Calculated properties

amorphous phase of In-Ga-Zn-O with 1:2:1 cation stoichiometry, Ga atom (bonded to 4 O and 1 H; to 4 O without the defect; 1.74 Å from the defect) at an O vacancy with one H 3.9 Å away (charge -1; as H on metal; the missing O was bonded to 2 Ga and 1 Zn; the metals nearest to the vacant site are Ga at 1.3 Å, Ga at 2.1 Å, In at 2.1 Å, Ga at 3.3 Å and Ga at 3.4 Å) by r²SCAN (remark: such values missed their lab check; a learned potential made the glass; metals trap two of the electrons, and in HSE06 such forms are almost never as stable as charge +1) -> ⁷¹Ga quadrupole coupling constant (C_Q) -10.7 MHz, η_Q 0.52
adsorbed acetic acid on the bare (111) surface of silver, molecular adsorption, coverage 0.87 nm⁻² by r²SCAN+rVV10 -> shortest bond from adsorbate O to surface Ag 2.44 Å, largest change in carbon-oxygen bond length on adsorption -0.026 Å, largest change in oxygen-hydrogen bond length on adsorption 0.016 Å, largest change in carbon-carbon bond length on adsorption -0.002 Å
ionization of [Au(C2H4O2)(OH)(H2O)2]²⁺ in water to H⁺ and the conjugate base [Au(C2H3O2)(OH)(H2O)2]⁺, ligand, in any protonation state: acetate by DLPNO-CCSD(T)/CBS//B3LYP-D4 plus ωB97M-V/SMD solvation with no outer waters and a literature proton hydration energy (remark: the same calculation in ωB97M-V/SMD missed its lab check; the method's mean absolute error on like measurements is 4.4 log units) -> ionisation constant pKa at 25 °C -11.4
ordered Hf0.5Zr0.5O2 (Pc), Fe_Hf center, net magnetization 5 μB (q = +1), 6 μB (q = 0) by HSE06 (remark: the same atoms are lower as another defect; the spin is unsure; such barriers missed their lab check, and real ones can be far lower) -> classical activation energy for electron capture at charge +1, from the CC diagram 2.17 eV
otherwise H-covered 4H-SiC(11-20), reaction H(g) + F* → HF(g) (abstraction by a radical) at a surface Si atom, a neighbouring C bears H, 1.07 nm² cell by r²SCAN+rVV10 (remark: this method missed its lab check on barriers; a barrierless path may exist; a lower path may exist) -> activation energy with respect to the adsorbed reactant 1.61 eV, saddle-point energy relative to the separated reactants 1.54 eV, reverse activation energy from the adsorbed products 1.15 eV, overall reaction barrier, maximum energy rise from any state to a subsequent state, including product desorption 1.61 eV
cubic hafnium nitride (Fm-3m), isolated [110] wire in vacuum, 0.6 nm in diameter,, modeled as a periodic Hf4N4 cell of 8 atoms by r²SCAN (remark: not checked against measurements; magnetic here, unlike the bulk, perhaps spuriously) -> per-atom excess energy E_exc vs. bulk (0 K) 1.219 eV/atom, effective surface energy γ_eff at 0 K (excess energy per nominal area) 2.58 J m-2
dissociation step *CH3N(CH)CH2 → *CH3NCH2 + *CH on the (111) facet of Pt by optB88-vdW//rev-vdW-DF2 (remark: the same calculation in rev-vdW-DF2 missed its lab check) -> forward activation barrier from the adsorbed reactant 1.36 eV
outward diffusion of oxygen at the ε-TaN(10-11) surface with N termination, 1.2 O/nm², subsurface (≤ 2.15 Å deep) → surface, most stable site of each by rev-vdW-DF2 + harmonic transition-state theory (remark: not checked against measurements; metastable, as a structure with a displaced host atom lies lower) -> lg(k/s⁻¹) at 200 °C 11.3, lg(k/s⁻¹) at 300 °C 11.6, lg(k/s⁻¹) at 400 °C 11.8